Computed values

* cobalt monosilicide (P213), S(i) migration, P_S2 = 1 bar, hypothetical dilute solution with compound formation suppressed: RPBE + harmonic transition-state theory on rescaled r2SCAN geometries and vibrations (remark: not checked against measurements; the small cell strains the interstitial, raising its energy; the small cell strains the saddle, raising its energy) log10 permeability in atoms/(m·s) at 100 °C -68.8, log10 permeability in atoms/(m·s) at 400 °C -30.9, log10 permeability in atoms/(m·s) at 800 °C -13.3
* ZrB2 (P6/mmm), Cl migration by the interstitial mechanism, in the fastest direction, along [001], under 1 bar of Cl2, as if the solution stayed dilute and no compound formed: RPBE + harmonic transition-state theory on rescaled r2SCAN geometries and vibrations (remark: not checked against measurements) log10 permeability in atoms/(m·s) at 100 °C -146.8, log10 permeability in atoms/(m·s) at 400 °C -73.5, log10 permeability in atoms/(m·s) at 800 °C -39.5
* platinum (Fm-3m), I(i) migration, migrating iodine ejects and replaces a lattice platinum atom, exposed to I2 at 1 bar, for a hypothetical dilute solution that forms no compound: r2SCAN+rVV10 + harmonic transition-state theory on rescaled r2SCAN geometries and vibrations (remark: not checked against measurements; run without spin, though r2SCAN would give the crystal moments; the small cell strains the interstitial, raising its energy; the small cell strains the saddle, raising its energy; one saddle of the network is mostly a move of host atoms, with an assumed prefactor) log10 permeability in atoms/(m·s) at 100 °C -90.2, log10 permeability in atoms/(m·s) at 400 °C -41.8, log10 permeability in atoms/(m·s) at 800 °C -19.4
* RuSi (Pm-3m), I migration by the interstitial mechanism, at rest I takes a site of Si and pushes that atom out, under 1 bar each of HI and H2, as if the solution stayed dilute and no compound formed: PBEsol + harmonic transition-state theory on rescaled r2SCAN geometries and vibrations (remark: not checked against measurements; the small cell strains the interstitial, raising its energy; the small cell strains the saddle, raising its energy; one saddle of the network is mostly a move of host atoms, with an assumed prefactor) log10 permeability in atoms/(m·s) at 100 °C -165.8, log10 permeability in atoms/(m·s) at 400 °C -84.5, log10 permeability in atoms/(m·s) at 800 °C -46.6
* dititanium nitride (P42/mnm), P(i) migration, P on the N site with that atom kicked out in the ground state, along the fastest diffusion direction, [001], PH3 and H2 at 1 bar each, assuming a dilute solution and no compound formation: PBEsol + harmonic transition-state theory on rescaled r2SCAN geometries and vibrations (remark: not checked against measurements; the lowest interstitial has a host atom off its site, which may take a high barrier to reach; in the undisturbed crystal it would dissolve less, bind to vacancies more strongly and perhaps move faster; one saddle of the network is mostly a move of host atoms, with an assumed prefactor; a lower path may have been missed; reaching this path from the most stable site may cost more) log10 permeability in atoms/(m·s) at 100 °C 7.7, log10 permeability in atoms/(m·s) at 400 °C 14.0
* Ta4N5 (I4/m), H(i) migration, near-isotropic, value for the fastest direction, excluding tunneling, 1 bar H2 atmosphere, hypothetical dilute solution without compound formation: RPBE + harmonic transition-state theory on rescaled r2SCAN geometries and vibrations (remark: not checked against measurements) log10 permeability in atoms/(m·s) at 100 °C -25.2, log10 permeability in atoms/(m·s) at 400 °C -5.2, log10 permeability in atoms/(m·s) at 800 °C 4.0
* Ta5N6 (P63/mcm), F(i) migration, along the fastest direction [001], p(F2) = 1 bar, assuming a dilute solution and no compound formation: r2SCAN+rVV10 + harmonic transition-state theory on rescaled r2SCAN geometries and vibrations (remark: not checked against measurements; the real crystal is probably full of vacancies, unlike this ideal one; one saddle of the network is mostly a move of host atoms, with an assumed prefactor) log10 permeability in atoms/(m·s) at 800 °C 7.4
* RuTi (Pm-3m), F migration by the interstitial mechanism, under 1 bar of F2, as if the solution stayed dilute and no compound formed: r2SCAN + harmonic transition-state theory (remark: not checked against measurements) log10 permeability in atoms/(m·s) at 100 °C 0.4, log10 permeability in atoms/(m·s) at 400 °C 8.1, log10 permeability in atoms/(m·s) at 800 °C 11.8
* tantalum(III) nitride (P-6m2), Br(i) migration, parallel to [001], the direction of highest diffusivity, in Br2 gas at 1 bar, treated as a dilute solid solution with no compound phases, at equilibrium Br replaces one N and pushes it off its site: r2SCAN + harmonic transition-state theory (remark: not checked against measurements; the small cell strains the interstitial, raising its energy; the small cell strains the saddle, raising its energy; a lower path may have been missed; reaching this path from the most stable site may cost more) log10 permeability in atoms/(m·s) at 100 °C -215.3, log10 permeability in atoms/(m·s) at 400 °C -111.6, log10 permeability in atoms/(m·s) at 800 °C -63.6